Calculated properties

- HoAsO4 in I41/amd: DFT-r2SCAN highest spin magnetic moment among all atomic sites 3.890 μ_B
- Pd5In6 in C2/m, neutral In-site vacancy (12-fold site), 33-atom cell: DFT-r2SCAN mean outward NN displacement Δr around the defect -0.030 Å, maximum change in position of a host atom 0.262 Å
- Y3Fe2B2N3 in I4/mmm, (100) surface, 3.4 Å film: DFT-HSE06 (remark: doubtful) DOS spin polarization near EF 6.58 %
- In3Ga3WO12 in R3: DFT-HSE06 lattice constant a 9.325 Å, lattice parameter c 8.538 Å